First-principles data

compound, space group, system, functional, remark, result
bare Mo(110) surface, -, "ordered monolayer of the carboxylic acid C19H38O2 (R-COOH → RCOO* + ½ H2, R = octadecyl), 1-molecule cell, 4.77 molecules/nm²", rev-vdW-DF2, "a carboxylate has bent over, and binds through its carbon too", no. of gauche bonds in tails 0 per cell; average number of bonds to the surface 6 per molecule; bond length ⟨r(O_mol–Mo_surf)⟩ 2.19 Å; bond length ⟨r(C_mol–Mo_surf)⟩ 2.45 Å
acetylacetonate release SiH3OC(CH3)(CHC(CH3)(O))* → acac* + SiH3* on mixed Co/Si-terminated CoSi2(110), -, acac: acetylacetonate, optB88-vdW//rev-vdW-DF2, "not checked against measurements; a lower, chelated state may have been missed", reaction energy for separately adsorbed reactants and products -0.63 eV
C6* (chain) → CCCCC* + C* on Rh(211), -, chain-C6: a chain of bare carbon atoms, optB88-vdW//rev-vdW-DF2, not checked against measurements, reaction energy for separately adsorbed reactants and products -0.27 eV
neutral Be atom interacting with a neutral Rb atom in vacuum, -, most stable electronic state found, scalar-relativistic r2SCAN, -, energy of the highest occupied orbital at an internuclear distance of 2.4 Å -2.12 eV; energy of the highest occupied orbital at an internuclear distance of 2.6 Å -1.97 eV; energy of the highest occupied orbital at an internuclear distance of 2.8 Å -2.45 eV; energy of the highest occupied orbital at an internuclear distance of 3 Å -2.48 eV
AlZr, Cmcm, Zr_{Al} center, r2SCAN + defect scattering theory, not checked against measurements, "average residual resistivity per at.% over crystal directions, dilute limit 39.2 μΩ cm per at.%; specific residual resistivity along the a axis (dilute limit) 15.9 μΩ cm per at.%; dilute-limit defect resistivity per at.% for current along b 53.3 μΩ cm per at.%; dilute-limit defect resistivity per at.% for current along c 48.3 μΩ cm per at.%"
amorphous Al2O3 with 7.2 OH per nm², -, "MoCl5 adsorbed on a full inhibitor layer of benzenethiol (bound by PhSH + OH* → C6H5S* + H2O; 2.7 per nm²), 1.11 nm² cell", r2SCAN+rVV10, one patch of a glass that a learned potential made; the slab has a lower form, nearest-neighbor distance from the molecule's Mo to inhibitor S 2.45 Å; precursor Mo height above the top non-hydrogen atom of the undisturbed layer -2.0 Å; net molecular charge in the adsorbed state (Bader partitioning) -0.52 e
amorphous InGaZnO4 of low density (4.75 g/cm³), -, "In atom (with a share of the trapped electrons; neighbours O at 2.13 and 2.42 Å; nearest metal Zn at 3.34 Å; 2.55 Å from the defect) at interstitial H (charge -1; as a hydroxyl; nearest metals Zn at 2.4 Å, In at 2.6 Å, In at 2.6 Å, In at 2.9 Å and Zn at 3.2 Å)", DFT (r2SCAN), "such values missed their lab check, which had only other elements; a learned potential made the glass; it may ionize in a larger cell; metals trap two of the electrons, and in HSE06 such forms are almost never as stable as charge +1", ¹¹⁵In NMR quadrupolar coupling parameter C_Q -437 MHz; asymmetry ηQ of the quadrupole coupling tensor 0.51
ZrN, Fm-3m, "V_{Zr}[0] center, rich limits from the elemental reference phases or the onset of spontaneous vacancy formation, neglecting secondary compound phases", DFT (r2SCAN), not checked against measurements, formation energy under Zr-rich conditions 2.22 eV; formation energy under N-rich conditions 0.00 eV
wurtzite AlN, P63mc, "vacancy of Al next to interstitial H, charge 0, spin 1, about Cs symmetry, nucleus: Al with 4 N at 1.87 to 1.89 Å, 1.87 Å from the atom with the most spin, mean of 2 alike, the higher in isotropic coupling's size of 2 such", hybrid DFT (HSE06), the isotropic part lacks core polarization, smallest-magnitude principal value of the ²⁷Al hyperfine tensor -12.7 MHz; ²⁷Al principal hyperfine constant Aii (middle in magnitude) -14.4 MHz; ²⁷Al principal hyperfine constant Aii (largest in magnitude) -14.6 MHz
the gas-phase dissociative ionization e⁻ + ZnEt(NH2) → Zn(NH2) + C2H5⁺ + 2 e⁻, -, -, B2GP-PLYP-D3(BJ)//ωB97X-D3(BJ), not checked against measurements, reaction threshold energy from thermochemistry at 0 K 11.01 eV
"bare cubic TaN(100), distorted", -, "reaction MoF6 → MoF5* + F*, in-plane cell area 1.54 nm²", rev-vdW-DF2//r2SCAN+rVV10, r2SCAN+rVV10 missed its lab check on barriers; a lower path may exist; a structure isn't fully relaxed; its electronic state is in doubt; the ideal slab's distortion is peculiar to this cell, activation energy Ea referenced to the adsorbed state 0.17 eV; energy of the transition state with respect to the separated reactants -4.75 eV
CpH adsorbed on Mo/Si-terminated tetragonal MoSi2(110), -, -, optB88-vdW//rev-vdW-DF2, the same calculation in rev-vdW-DF2 missed its lab check on binding energies, Gibbs free energy change on adsorption (harmonic) at 200 °C and 10 Pa -0.27 eV; Gibbs free energy change on adsorption (harmonic) at 300 °C and 10 Pa 0.02 eV; Gibbs free energy change on adsorption (harmonic) at 400 °C and 10 Pa 0.31 eV
CuInP2S6-type monolayer of CuInP2S6 in its polar form, -, "the polar form is taken with its dipole pointing up, doped by two symmetric gates, carriers at 300 K, atoms held fixed", DFT-PBEsol, not checked against measurements; rough if the carriers fill a light pocket, EF − EV at p = 10×10¹³ cm⁻² -77 meV; EF − EV at p = 3×10¹³ cm⁻² -26 meV; EF − EV at p = 1×10¹³ cm⁻² 7 meV; Fermi-level offset EF − Ec at an n-type sheet carrier concentration of 1×10¹³ cm⁻² 83 meV; Fermi-level offset EF − Ec at an n-type sheet carrier concentration of 3×10¹³ cm⁻² 228 meV
amorphous AlOF, -, "reaction Al* + 3 F* + 3 C2H6(g) → Al vacancy + Al(C2H5)3(g) + 3 HF(g) at a top Al atom (originally bonded to 4 F and 2 O), in a rebuilt form of the surface, 1.39 nm² cell", RPBE//r2SCAN+rVV10, r2SCAN+rVV10 missed its lab check on which materials etch; one site of one small amorphous model, overall ΔE per removed atom 9.04 eV
hydrogenated a-Si containing 10 atomic percent hydrogen (represented by H12Si108), -, one CH4 molecule, transition-state theory on PBE0-D3(BJ) on r2SCAN+rVV10 geometries, "not checked against measurements; a learned potential made the glass; uncertain by an order of magnitude or more; a real film may be far more permeable; in some cells a lower path may be missing, or what the saddle joins is unconfirmed, or the barrier is only a lower bound for its path, or one of the path's saddles is unconfirmed, so the barrier may be too low", "log10 permeability in mol/(m s Pa) at 25 °C (dilute-gas limit, median of 5 cells) -93.6; log10 permeability in mol/(m s Pa) at 200 °C (dilute-gas limit, median of 5 cells) -64.7; log10 permeability in mol/(m s Pa) at 400 °C (dilute-gas limit, median of 5 cells) -49.9"
amorphous SiO2 surface at a coverage of 4.1 OH per nm², -, "N atom (bonded to 3 C; one of 2 alike) of intact adsorbed 1,3-dimethylimidazol-2-ylidene, at a coverage of 0.69/nm²", HSE06 ΔSCF on r2SCAN+rVV10 geometries, "its lab check passed, but had no case like this; one small patch, and a learned potential made the glass; the surface is metastable, as it has a lower form; at best metastable, as a reacted form is lower", "N 1s core ionization energy (relative to the vacuum level of the surface with no adsorbate, calibrated using one experimental peak) 407.28 eV"
"Ir(111), with a quarter layer of O in fcc hollows (2×2)", -, "O atom (bonded to S, and to Ir of the surface; one of 2 alike) of intact adsorbed SO2, coverage 0.98 per nm²", r2SCAN+rVV10, a bond of the surface opens, interatomic distance between bonded O and S atoms 1.54 Å; adsorbate–substrate bond distance d(O–Ir) 2.08 Å; height relative to the topmost heavy atom of the surface before adsorption 0.8 Å
F_O in amorphous In-Ga-Zn-O (In:Ga:Zn = 1:3:2), -, O site originally coordinated by Ga (1.87 Å) and two In (2.07 and 2.07 Å), hybrid DFT (HSE06), a learned potential made the glass; not checked against measurements; one site in one model, "O vacancy filling energy relative to ½F2 (q = 0 empty, q = +1 filled, EF at the CBM, negative if exothermic) -3.66 eV; O vacancy filling energy relative to ½F2 (q = +2 empty, q = +1 filled, EF at the CBM, negative if exothermic) -5.21 eV"
"borophosphosilicate glass (Si28B6P4O75, B:P:Si = 3:2:14)", -, "reaction B-O + HF → B-F + H-O of one molecule with one B-O bond, transition-state structure at a typical bond of length 1.35 Å, where the B under attack has 3 O neighbors and the departing O has 1 B and 1 Si, at 142° to the bond", r2SCAN+rVV10, the glass is a bond-switching model; the highest of 2 saddles, net Bader charge of the boron atom under attack 2.45 e; QTAIM charge of the leaving O atom -1.56 e; AIM charge on the fluorine atom from the reactant molecule -0.78 e; Bader charge on the transferred H atom 0.69 e
gas-phase dissociation FeCp(OH) → FeCp + OH, -, -, B2GP-PLYP-D3(BJ)//ωB97X-D3(BJ), not checked against measurements; a ground state's spin is unsure, "bond strength (BDE, 0 K) 4.48 eV"
nitrogen substituting for oxygen in amorphous indium zinc oxide with In:Zn = 5:1, -, "replacing O that was bonded to In at 2.08, 2.13, 2.17 and 2.27 Å, Fermi energy at the conduction band edge, with respect to ½N2 and ½O2", DFT (r2SCAN), "a learned potential made the glass; not checked against measurements, and a related check on crystals missed; a single hole may be bound too weakly; one site in one model", ΔEf (charge 0) 4.99 eV
"amorphous multicomponent oxide with In, Ga and Zn cations in a mole ratio of 2:1:2", -, "Zn atom (bonded to 4 O at 1.96 to 2.10 Å), melt-quench model no. 2, without defects", DFT (r2SCAN), such values missed their lab check; a learned potential made the glass, nuclear quadrupole coupling constant C_Q of ⁶⁷Zn 30.0 MHz; asymmetry ηQ of the quadrupole coupling tensor 0.14
HfClBr2⁺ + Cl + 2e⁻ channel in electron ionization of gaseous HfCl2Br2, -, -, CCSD(T)//ωB97X-D3(BJ), not checked against measurements, reaction threshold energy from thermochemistry at 0 K 12.86 eV
Al3Ni5, Cmmm, "stoichiometric, a < b", PBEsol + transition-state theory with r2SCAN vibrations, the same calculation in r2SCAN missed its lab check on diffusion in compounds; a lower path may exist, "Ea of Al net-transport diffusivity (not tracer) at 300 °C, ∥ c 2.88 eV; base-10 logarithm of the net-transport diffusion coefficient of aluminum along [001], as distinct from its tracer value, in cm²/s at 100 °C -40.0; base-10 logarithm of the net-transport diffusion coefficient of aluminum along [001], as distinct from its tracer value, in cm²/s at 300 °C -26.4; base-10 logarithm of the net-transport diffusion coefficient of aluminum along [001], as distinct from its tracer value, in cm²/s at 400 °C -22.6"
"isolated Mo_ad on Ta(110) (biaxial tension, ε = 3%)", -, -, DFT-PBEsol, not checked against measurements, hopping diffusion barrier E_hop along the lowest-barrier direction 0.763 eV
nitrogen substituting for oxygen in amorphous gallium zinc oxide with Ga:Zn = 2:1, -, "site: O, original coordination: 3 Ga (1.87, 1.90, 1.94 Å), Fermi level: CBM, reference states: ½N2 and ½O2", HSE06 (relaxed in HSE06), "a learned potential made the glass; not checked against measurements, and a related check on crystals missed; one site in one model", ΔEf (charge +1) 6.38 eV; ΔEf (charge 0) 4.34 eV; ΔEf (charge -1) 2.78 eV
gas-phase reaction SiMe2 → SiMe + Me, -, -, PBE0-D3(BJ), -, bond dissociation enthalpy (BDE) at 298 K 301.6 kJ mol⁻¹; ΔS_rxn at 298 K and 1 bar 141 J/(mol K)
the reaction Si(CH3)2(OC(CH3)(CHC(CH3)(O)))* → Si(CH3)(OC(CH3)(CHC(CH3)(O)))* + CH3* on Ru(0001), -, -, optB88-vdW//rev-vdW-DF2, not checked against measurements, reaction energy for separately adsorbed reactants and products -0.34 eV
InCu2Y2, P4/mbm, r2SCAN-relaxed structure, hybrid DFT (HSE06), -, "ρ₀λ product along a (constant mean free path approximation) 17.6 ×10⁻¹⁶ Ω m²; (ρ₀λ)_c, constant mean free path 9.35 ×10⁻¹⁶ Ω m²; ρ×λ figure of merit (constant mean free path, from the isotropic average of the conductivity tensor) 13.6 ×10⁻¹⁶ Ω m²"
bare (001) surface of monoclinic HfO2, -, "Cl atom (in BCl2; bonded to B, and to 2 Hf of the surface) of reacted BCl3 (split into BCl2 (on Hf and O) and Cl (on Hf)), at a coverage of 0.95/nm²", HSE06 ΔSCF on r2SCAN+rVV10 geometries, "not checked against measurements; the surface is metastable, as it has a lower form; other products may be lower", "EB(Cl 2p3/2) − EB(Cl 2p3/2, Cl bonded to B in BCl3 gas) -1.81 eV"
zinc blende GaN with Er on 4.17% of the cation sites, -, "stress-free, one quasi-random Ga46Er2N48 cell", HSE06 on r2SCAN+rVV10 geometries, this method missed its lab check; 4f levels left out, calculated energy band gap (counting any defect levels) 3.08 eV
gas-phase ion-pair formation e⁻ + Nb(NtBu)F → NbF⁻ + NtBu⁺ (rearranged) + e⁻, -, -, r2SCAN-D4//ωB97X-D3(BJ), not checked against measurements; a ground state's spin is unsure, reaction threshold energy from thermochemistry at 0 K 10.45 eV